Simulation summary

Q: What does r2SCAN give for rhombohedral Li3YSe3 (R-3)?
A: The average Bader volume of Li is 3.8 Å³, the average Bader volume of Y is 15.2 Å³ and the average Bader volume of Se is 42.4 Å³.

Q: What does r2SCAN+rVV10 give for orthorhombic AuTlSb (Pna21)?
A: The Au 5d partial density of states at the Fermi level per eV per Au atom is 0.048, the Tl 6s partial density of states at the Fermi level per eV per Tl atom is 0.035, the Tl 6p partial density of states at the Fermi level per eV per Tl atom is 0.20, the Sb 5s partial density of states at the Fermi level per eV per Sb atom is 0.026 and the Sb 5p partial density of states at the Fermi level per eV per Sb atom is 0.18.